DFT results

| Compound | Space group | Method | Enthalpy of formation [eV per atom] |
|---|---|---|---|
| SiH4 (monosilane) | I-43m, #217 | r2SCAN+D4 | 0.00 |
| Fe4CuLi3O12 | Immm, #71 | r2SCAN | -1.38 |
| perovskite EuLiH3 | - | r2SCAN | -0.60 |
| W3TeSe2S3 | P2_1, #4 | r2SCAN+rVV10 | -0.67 |
| Cs2PtI6 | Fm-3m | rev-vdW-DF2 | -0.85 |
| BaBO2Cl | P21 | r2SCAN | -2.91 |
| FeCs4S2I2 | Immm, #71 | r2SCAN | -1.38 |
| AgCs2F4 | Cmce, #64 | r2SCAN+rVV10 | -2.37 |
| SrZrF6 (strontium hexafluorozirconate) | P4_2/m, #84 | r2SCAN | -4.15 |
| MnCdI4 | Cm, #8 | r2SCAN+rVV10 | -0.71 |
| Os2WLu | Pm-3m, #221 | r2SCAN | 0.00 |
| Li4TiO4 (lithium orthotitanate) | P-43m, #215 | r2SCANh | -2.52 |
| NbSr2HO3 | Immm, #71 | r2SCAN | -2.34 |
| ZrSiB | Cmcm, #63 | r2SCAN | -0.61 |
| Os2LaSi2 | I4/mmm, #139 | r2SCAN | -0.48 |
| Li5AlS4 | P21/m | r2SCAN | -1.49 |
| Be4NbC3 | R-3m, #166 | r2SCAN | -0.33 |
| BeBaSiO4 | P2_13, #198 | r2SCAN | -3.18 |
| AlLi2NaH6 | P-1, #2 | r2SCAN | -0.30 |
| Ir2TaB2 | Cc, #9 | PBE | -0.50 |
| Os2NdSi2 | I4/mmm, #139 | PBE | -0.68 |
| InAlO3 | Pnma | PBE | -2.20 |
| FeLuF6 | Fm-3m, #225 | r2SCAN+U | -3.48 |
| Gd2RbF7 | C2/m, #12 | PBE | -3.74 |
| CsRh2As2 | I4/mmm | PBEsol | -0.62 |
| ordered Cs0.5K0.5Bi2 | P-6m2, #187 | r2SCAN | -0.33 |
| Eu2Ni3Ir | P63/mmc | r2SCAN | -0.26 |
| LuTaO4 (lutetium orthotantalate) | P4/nbm, #125 | r2SCAN | -3.50 |
| KClF2 | P4/mmm, #123 | r2SCAN+rVV10 | -1.82 |
| Mn2V5O8 | C2 | r2SCAN+U | -2.17 |
| ZnNi2W | Fm-3m, #225 | r2SCAN | 0.05 |
| HoB4 (holmium tetraboride) | P4/mbm, #127 | PBE | -0.59 |